First-principles data

| Crystal | Case | Theory | Remark | Result |
|---|---|---|---|---|
| Si2H6(ads) → SiH3SiH2(ads) + H(ads) on Mo(321) at a F precoverage of 10.8 nm⁻² | 1.11 nm² cell | rev-vdW-DF2 | this method missed its lab check on clean surfaces' barriers; an adsorbate has partly split; an adsorbed state may be short-lived; it may split as it lands; the saddle is mainly another motion than the bond's breaking | E_TS − E_IS, with the adsorbed reactant as initial state 0.08 eV |
| OH-terminated Si(111) (one OH per top-layer Si) | etch step (*Si)3Si(OH) + HF(g) + HF(g) → (*Si)2SiF(OH) + *SiH + HF(g) (HF breaking the Si-Si back bond, with a second HF as the proton's relay), 1.15 nm² cell | HSE06-D3(BJ)//r2SCAN+rVV10 with a ωB97M-V cluster correction | not checked against measurements; a better way to the gas may need less | energy required to desorb the volatile reaction product 0.42 eV |
| GaN(10-10), with one OH on each top Ga and one H on each top N, after adsorbing 8.1 HCl per nm² | removal of one surface atom as GaCl3(g), 0.99 nm² cell | r2SCAN+rVV10 | not checked against measurements; a rebuilt layer, which a real surface needn't reach; an upper bound | removal energy at the easiest site found, with any ligands taken from the surface 2.05 eV |
| hydrogen impurity at the Σ5 (210)[001] symmetric tilt boundary in fcc aluminum | interstitial, 2.8 solute atoms per nm² | LAK + Landauer transport | the same calculation in r2SCAN missed its lab check on pure metals' clean boundaries; may not be converged | segregation-induced change in GB specific resistance 0.053 fΩ m²; AR 0.503 fΩ m²; mean reflection coefficient for electrons 41.0 %; area-normalised Landauer conductance, G/A 0.8162 ×10¹⁵ S/m² |